Zr2In2N (R-3m) was studied in MACE-MPA-0 (machine-learned potential), where its formation enthalpy equals -0.86 eV per atom.
FeSi-type RuGe (+1% uniaxial strain parallel to [110]) was studied in SevenNet-0 (machine-learned potential) (remark: without LO-TO splitting), where its highest Γ-point phonon frequency equals 224 1/cm.